Computed values

With r2SCAN, we obtain for a neutral scandium self-interstitial (Sc<sub>i</sub>) in scandium silver germanide ScAgGe (P31m, trigonal) (27-atom supercell) (remark: doubtful: a label or description may not fit the structure that was computed) a D(E) averaged from about 0.4 eV below to about 0.4 eV above E<sub>F</sub> of 0.411 states/eV per atom.